Calculated properties

Crystal; Space group; System; Functional; Remark; Result
TaPtSe4; C2/c, monoclinic; uniaxially strained by -0.75% along [010]; optB88-vdW; -; computed band gap 0.00 eV
TiV; Cmmm, orthorhombic; -; WC; -; "average DOS within approximately ±0.2 eV of the Fermi level 2.070 states/eV per atom; average band velocity magnitude at E_F 2.962 10⁵ m/s"
ScBN2; C2/m; -1.2% biaxial strain in the (001) plane; DFT (LDA); -; average DOS within approximately ±0.2 eV of the Fermi level 0.148 states/eV per atom
Ru3Rh2Al5; P4/mmm, tetragonal; under biaxial strain of +2% in the (100) plane; SevenNet-0 (machine-learned potential); -; "E_strained − E_unstrained 7.745 meV per atom; mean in-plane normal stress in the tension-positive convention 4.441 GPa"
Cu3In2GaSe6; P-4m2, tetragonal; under biaxial strain of -0.5% in the (001) plane; revPBE+D3(BJ); -; computed band gap 0.00 eV
CdZnGe4O10; Amm2, orthorhombic; under biaxial strain of -2.4% in the (001) plane; DFT (LDA); -; computed band gap 1.19 eV
ZnSnO2; P4mm, tetragonal; -; PBE+D3(BJ); doubtful; hole eff. mass (directional harmonic avg.) 1.099 m₀
cubic SrTiO3; Pm-3m, cubic; -; DFT-PBE; doubtful; hole eff. mass (directional harmonic avg.) 1.172 m₀